DFT results

crystal	symmetry	system	functional	remark	result
TaIrRhNi	Pmmm	on the lattice of HfIrRhNi	PBEsol	-	D(E) averaged from about 0.2 eV below to about 0.2 eV above E_F 0.829 states/eV per atom; Fermi-surface average of v_F 2.769 10⁵ m/s; largest single-site spin moment (m_max) 0.000 Bohr magnetons; ħω_p (directional average) 4.178 eV; directionally averaged resistivity–mean free path product 10.15 10⁻¹⁶ Ω m²
FeIr₄	I4/m	-	PBEsol	not the ground state	net magnetization 0.51 Bohr magnetons per atom
Rb₂TaSI₅	I4mm	-	PBEsol	doubtful	ε_∞ (isotropic average) 5.183; n_∞ (orientational average) 2.276
TiSi3O8	P2/m	-	r2SCAN	without LO-TO splitting	highest phonon wavenumber at q = 0 (without LO–TO splitting) 953 cm^-1
YPtAl	P-62m	-	PET-OMAD-S (machine-learned potential)	-	ΔE_f -1.13 eV per atom
Sr₂Sn	Fm-3m	at p = 2 GPa	HSE06	-	theoretical min. direct gap 0.835 eV
Al₄N₃P	Pmm2	-	PBEsol	-	polycrystalline shear wave velocity 5.130 km/s; Θ_D (elastic) 735.8 K
Sc₂AgIn	Fm-3m	-	BEEF-vdW	without LO-TO splitting	highest phonon wavenumber at q = 0 (without LO–TO splitting) 184 cm^-1
GeSi₂	Fddd	-	PBEsol	without LO-TO splitting	highest phonon wavenumber at q = 0 (without LO–TO splitting) 256 cm^-1
NbMo	Cmm2	-	PBEsol	-	bulk modulus B 229 GPa
MoAu₃	R-3m	-	r2SCAN	-	cell volume per atom 16.9 Å^3/atom
RbKAuAs	Ama2	-	TASK	-	theoretical bandgap energy 1.93 eV